Computed values

PET-OMat-S (machine-learned potential) run on Ni2GeSi [Pmc2_1, No. 26] (remark: without LO-TO splitting) finished: highest phonon wavenumber at q = 0 (without LO–TO splitting) = 363 cm^-1
PET-OMat-S (machine-learned potential) run on SrIn2Al2 [Imm2] (remark: without LO-TO splitting) finished: highest phonon wavenumber at q = 0 (without LO–TO splitting) = 286 cm^-1
MACE-MPA-0+D3(BJ) (machine-learned potential) run on Sn3Se2S4 [P-1, No. 2] (remark: without LO-TO splitting) finished: highest phonon wavenumber at q = 0 (without LO–TO splitting) = 301 cm^-1
PET-OMat-S (machine-learned potential) run on AgCuAl3 [P3m1, No. 156] (remark: without LO-TO splitting) finished: highest phonon wavenumber at q = 0 (without LO–TO splitting) = 321 cm^-1
EAM (force field) run on TiMo4 [Fmmm, No. 69] (remark: without LO-TO splitting) finished: highest phonon wavenumber at q = 0 (without LO–TO splitting) = 283 cm^-1
MACE-MPA-0 (machine-learned potential) run on CuSn4 [Ccce, No. 68] (remark: without LO-TO splitting) finished: highest phonon wavenumber at q = 0 (without LO–TO splitting) = 136 cm^-1
PET-MAD-S 1.6 (machine-learned potential) run on Nb3VC2N2 [P-6m2] (remark: without LO-TO splitting) finished: highest phonon wavenumber at q = 0 (without LO–TO splitting) = 724 cm^-1
MACE-MPA-0 (machine-learned potential) run on CdCoO2 [R-3m, No. 166] (remark: without LO-TO splitting) finished: highest phonon wavenumber at q = 0 (without LO–TO splitting) = 468 cm^-1